First-principles data

According to r2SCAN+rVV10, the reaction O-H* + Si2Cl6 → O-Si(SiCl3)Cl2* + HCl at a full inhibitor layer of (dimethylamino)trimethylsilane (bound by SiMe3(NMe2) + H* → SiC3H9* + C2H7N; 0.7 per nm²) on methylated amorphous SiO2 (a model of SiOCH), with 2.8 Si-CH3 and 1.4 OH per nm² (1.45 nm² cell) (remark: one patch of a glass that a learned potential made; the slab may have a lower form) has a H–Cl distance between the reacting atoms in the transition state of 1.79 Å, a Si–O distance between the reacting atoms in the transition state of 1.78 Å, an O–H distance between the reacting atoms in the transition state of 1.05 Å and a Si–Cl distance between the reacting atoms in the transition state of 2.59 Å.
At the r2SCAN+rVV10 level, the reaction O-H* + MoCl5 → O-MoCl4* + HCl at a full inhibitor layer of (dimethylamino)trimethylsilane (bound by SiMe3(NMe2) + H* → SiC3H9* + C2H7N; 2.7 per nm²) on amorphous Al$_2$O$_3$ with 7.2×10¹⁴ OH/cm² (cell footprint 1.11 nm²) (remark: one patch of a glass that a learned potential made; the slab has a lower form) shows a H–Cl distance between the reacting atoms in the transition state of 1.43 Å, a Mo–O distance between the reacting atoms in the transition state of 1.82 Å, an O–H distance between the reacting atoms in the transition state of 1.37 Å and a Mo–Cl distance between the reacting atoms in the transition state of 2.66 Å.